DFT results

formula; system; functional; remark; result
ideal, defect-free fcc Cu; (335) planes pulled apart along their normal at 0 K, in-plane lattice constrained, no shear, smallest repeat cell with slip ruled out, positive for tension; DFT-PBEsol; -; "σn at ε = 18% 23.8 GPa; σn at ε = 21% 24.5 GPa; σn at ε = 24% 24.6 GPa; σn at ε = 24.75% 24.5 GPa; σn at ε = 25.5% 24.5 GPa; σn at ε = 27% 24.3 GPa"
Zr substituting for Ni at the Σ9 (221)[1-10] symmetric tilt grain boundary in CsCl-type NiAl; one zirconium atom for every 0.25 nm² of grain boundary, elongated normal to it at 0 K with transverse dimensions constrained, 56-site bicrystal of least width 4.0 Å, boundaries separated by 14 Å, strain based on the clean bicrystal's length, positive values tensile; RPBE; "a lower structure of the boundary may exist; a rearranged structure's, as it has already given way in part"; σn at ε = 24% 11.7 GPa